{"formula": "LuOsH6", "sg": "R-3m", "xc": "HSE06 hybrid DFT", "remark": "doubtful: the result may have an error that comes from the set-up or the analysis", "largest atomic spin magnetic moment [μ_B]": 0.447}
{"formula": "CsK2CeCl6", "sg": "#146", "xc": "HSE06 hybrid DFT", "largest atomic spin magnetic moment [μ_B]": 0.985}
{"formula": "Ba2V2Se2OF2", "sg": "#139", "xc": "PBEsol+SOC", "remark": "not the ground state", "largest atomic spin magnetic moment [μ_B]": 2.111, "magnitude of the largest atomic orbital magnetic moment [μ_B]": 0.011}
{"formula": "ZrVI6", "sg": "#162", "case": "pressurized to 8 GPa", "xc": "HSE06+D3(BJ)", "remark": "not the ground state", "largest atomic spin magnetic moment [μ_B]": 2.493}